Simulation summary

At the HSE06 level, the (Sn(Hf)–O(i)) defect complex in monoclinic HfO2 (charge -1, spin 1/2, about C1 symmetry, nucleus: Hf with 8 O at 2.05 to 2.33 Å, 2.18 Å from the atom with the most spin) (remark: this charge is never the stable one) shows a net spin within the atom's Voronoi cell of -0.013 electrons, a s contribution to the site's PAW-sphere spin magnetisation of -0.001 electrons, a p-orbital spin population in the atom's PAW sphere of -0.001 electrons and a d-projected spin magnetization within the atom's PAW sphere of -0.012 electrons.
According to r²SCAN on HSE06 geometries, the complex formed by Si on the C site and a vanadium atom occupying a Si lattice site in 4H-SiC (4H polytype, charge -1, spin 1, on the quasi-cubic site of C and the quasi-cubic site of Si, about C3v symmetry, nucleus: C with 4 Si at 1.87 to 1.89 Å, 3.99 Å from the atom with the most spin, mean of 6 alike) has a net spin within the atom's Voronoi cell of 0.009 electrons.